Q: What does r2SCAN+SOC give for Pb4Se2TeS [Cm] (remark: doubtful: it includes the strain energy of another functional's geometry)?
A: The formation energy per atom is -0.6 eV atom⁻¹.

Task: estimate the PBEsol+D3(BJ) result for NaAgCaPbCl6 [R3, no. 146] (remark: doubtful: it includes the strain energy of another functional's geometry).
Answer: formation energy per atom -1.6 eV atom⁻¹

Task: estimate the SevenNet-l3i5 (machine-learned potential) result for CsKPdCl4 [Pmmm, no. 47].
Answer: formation energy per atom -1.4 eV atom⁻¹

Q: What does MACE-MPA-0 (machine-learned potential) give for Cs2TlCl3 [Immm, no. 71]?
A: The formation energy per atom is -1.7 eV atom⁻¹.

Q: What does GGA-PBEsol give for Nb4CSb2P [P-3m1, no. 164]?
A: The formation energy per atom is -0.5 eV atom⁻¹.

Q: What does r2SCAN+D4 give for Rb3LuBr4Cl2 [P-1] (remark: doubtful: it includes the strain energy of another functional's geometry)?
A: The formation energy per atom is -2.3 eV atom⁻¹.

Task: estimate the r2SCAN+rVV10 result for CsRbMg3SiAs4 [P2] (remark: doubtful: it includes the strain energy of another functional's geometry).
Answer: formation energy per atom -0.7 eV atom⁻¹

Task: estimate the GGA-PBEsol result for HfSi7 [Fm-3m, no. 225].
Answer: formation energy per atom 0.1 eV atom⁻¹